DFT results

When the reaction N-H* + Si(nBu)(OH)3 → N-Si(nBu)(OH)2* + H2O (Si(nBu)(OH)3 = butyltrihydroxysilane) on amorphous Si$_{3}$N$_{4}$, surface groups: 4.3 NH$_{2}$/nm² + 4.3 NH/nm² (1.16 nm² supercell, gas pressure 10 Pa) is calculated with transition-state theory on ωB97M-V//r²SCAN+rVV10 (remark: r2SCAN+rVV10 missed its lab check on sticking probabilities; its edge-sharing tetrahedra may be unusually reactive; one patch of a glass that a learned potential made; the slab has a lower form; with estimated vibrations), the log10 of the net turnover frequency in s⁻¹ at 150 °C, neglecting competing reactions is -7.3, the log10 of the net turnover frequency in s⁻¹ at 250 °C, neglecting competing reactions is -6.4, the log10 of the net turnover frequency in s⁻¹ at 350 °C, neglecting competing reactions is -6.0 and the log10 of the net turnover frequency in s⁻¹ at 450 °C, neglecting competing reactions is -5.7.

We ran DFT-HSE06 on tetragonal Zr$_{2}$Au$_{2}$In intermetallic (No. 127) (DFT-r2SCAN optimised crystal structure) and found that its ballistic-limit conductance per cross-sectional area, current crossing the (001) plane is 0.509 ×10¹⁵ S/m², its ballistic-limit conductance per cross-sectional area, current crossing the (100) plane is 0.301 ×10¹⁵ S/m², its ballistic-limit conductance per cross-sectional area, current crossing the (110) plane is 0.290 ×10¹⁵ S/m², its ballistic-limit conductance per cross-sectional area, current crossing the (101) plane is 0.490 ×10¹⁵ S/m² and its ballistic-limit conductance per cross-sectional area, current crossing the (111) plane is 0.470 ×10¹⁵ S/m².